Within DFT-r2SCAN, diffusion of the pair of substitutional Cu and a vacancy on Si sites along the (114)[1-10] symmetric tilt grain boundary in C11b MoSi2 (remark: not checked against measurements) is found to have a segregation energy referenced to the identical defect in bulk MoSi2 (negative values favor segregation) of -3.75 eV. Within DFT-r2SCAN, diffusion of the Si self-interstitial along the coincidence interface of tetragonal MoSi2(110) with Si-terminated 3C-SiC(111) (commensurate 4:9 interface supercell, rotated 0.1°, SiC strained -2%/-2.3%) (remark: this method missed its lab check; an idealized interface) is found to have a segregation energy referenced to the identical defect in bulk MoSi2 (negative values favor segregation) of -2.67 eV.